polar orthorhombic ZrO₂ whose cation sites are 6.25% Y and 3.12% Ge, with 1.56% of the O sites vacant to compensate, stress-free, one quasi-random Zr29Y2GeO63 cell by r2SCAN+rVV10 => volume per cation 34.16 Å^3, avg. polar displacement of anions vs. ideal fluorite lattice sites 0.245 Å
HfZrO4 in Pc, Mn on Hf's site, net spin 4 μB at charge -1 and 5 μB at charge -2 by DD-r2SCAN + one-dimensional multiphonon theory with HSE06 coupling (remark: such values missed their lab check badly, and real capture can be far faster) => direct NMP electron capture cross section, 300 K, charge state -1 9.2e-23 cm²
m-HfO₂, Cr_Hf defect, charge +1, spin 1/2, about C1 symmetry, nucleus: O with 1 Cr at 1.64 Å and 2 Hf at 2.40 to 2.52 Å, 1.64 Å from the atom with the most spin by HSE => l = 1 component of the spin population in the atom's PAW sphere -0.153 electrons
Cl adsorbed on clean Mo(110), coverage 10.7 nm⁻², reaction HCl(g) → Cl(surface) + 1/2 H2(g), 0.84 nm² cell by rev-vdW-DF2//r2SCAN+rVV10 (remark: r2SCAN+rVV10 missed its lab check) => avg. reaction energy, zero to current coverage -1.64 eV
HF-assisted hydrolysis of the Si–N bond in the silicon nitride cluster model Si(NHSiH₃)₃-NH₂ in aqueous solution, 3 further explicit waters, etchant at 1 mol/L, associative path by PBE0-D3(BJ)/SMD//B3LYP-D4 (remark: this method missed its lab check; in ωB97M-V/SMD it lies below a neighboring minimum, so is no barrier from that side) => free energy of the second transition state (Si–N bond breaking) relative to the isolated reactants at 25 °C 13.5 kJ mol⁻¹
Ni₃Te₂ in P2₁/m, r2SCAN structure, axes b < a < c by r²SCAN => average Fermi velocity 3.26 ×10⁵ m/s
hydroxylated m-ZrO₂(1̄11) slab carrying 4.5 bridging OH per nm², reaction [C4H10O3P]H* + HfCl4 → [C4H10O3P]HfCl3* + HCl at a full inhibitor layer of butylphosphonic acid (bound by BuPO3H2 + OH* → PC4H10O3* + H2O; 4.5 per nm²), less one molecule per cell,, 1.33 nm² cell by r2SCAN+rVV10 (remark: not checked against measurements; an unconfirmed saddle; the reference layer relaxed to a lower form) => transition-state energy relative to the separated reactants 0.13 eV, energy barrier with respect to the adsorbed state 0.60 eV
first transition state in the aqueous cleavage of the Si-Si bond of Si(OH)3-SiH3 (a cluster model of silicon) by OH⁻, 3 further explicit waters, etchant at 1 mol/L, associative path; at this point: Si-O forms and H transfer by ωB97M-V/SMD//B3LYP-D4 => Wiberg bond index (WBI) for the Si-Si bond to the departing group 0.89, intrinsic atomic orbital partial charge on the central silicon atom 1.52 e, IAO partial charge of the leaving silicon atom 0.29 e, Wiberg bond order of the Si–O bond being formed 0.18
two H trapped at one O vacancy in amorphous In–Ga–O with an In:Ga cation ratio of 1:2 by HISS (remark: a learned potential made the glass; not checked against measurements) => site-to-site standard deviation of the H incorporation energy into the vacancy from H₂ gas, per H, q = 0 (empty) and q = 0 (filled), E_F at the CBM 0.20 eV, site-to-site standard deviation of the H incorporation energy into the vacancy from H₂ gas, per H, q = +2 (empty) and q = 0 (filled), E_F at the CBM 0.50 eV
amorphous organosilicate dielectric (SiCOH) averaging 0.33 methyl groups per silicon atom (simulated as Si₃₀C₁₀O₅₅H₃₀), reaction Si-CH3 + HCl → Si-Cl + CH4 of one molecule with one Si-CH3 bond, at one 1.83 Å bond picked as typical, with the attacked Si bonded to 3 O and 1 C, and the leaving C to 3 H and 1 Si at angles of 110°, 110° and 112° to the bond by PBE0-D3(BJ) on r2SCAN+rVV10 geometries (remark: the same calculation in r2SCAN+rVV10 missed its lab check on reaction energies; the glass is a bond-switching model) => reaction energy (relative to the gas-phase molecule and pristine glass, by-product in the gas phase, negative if exothermic) -0.93 eV
Cl-Si(111) surface, reaction GeCl2(g) + Cl* → GeCl3* (insertion in a surface bond) at a surface Si atom, 1.15 nm² cell by rev-vdW-DF2//r2SCAN+rVV10 (remark: not checked against measurements) => ΔE‡ relative to the adsorbed reactants 1.44 eV, transition-state energy relative to the separated reactants 1.14 eV, reverse activation energy 0.56 eV, largest energy rise from any state to any later state along the reaction coordinate 1.44 eV
aqueous equilibrium [Ag(CN)3]²⁻ + CN⁻ ⇌ [Ag(CN)4]³⁻, ligand, in any protonation state: cyanide by ωB97M-V/SMD//B3LYP-D4 with 12 explicit outer waters (remark: this method missed its lab check; the method's mean absolute error on like measurements is 1.8 log units) => log10 of the stability constant at 25 °C -2.1, standard free energy of reaction (ΔG°_r, 25 °C) 12.2 kJ mol⁻¹